First-principles data

* amorphous InGaZnO4, Ga atom (bonded to 4 O; 3.18 Å from the defect) at interstitial H (charge -1; as H on metal; nearest metals Ga at 1.7 Å, Zn at 1.8 Å, Ga at 2.9 Å, Zn at 2.9 Å and Ga at 3.2 Å): DFT-r2SCAN (remark: such values missed their lab check; a learned potential made the glass; usually not the lowest form at this charge) C_Q (e²qQ/h) of ⁷¹Ga -10.2 MHz, quadrupolar asymmetry 0.44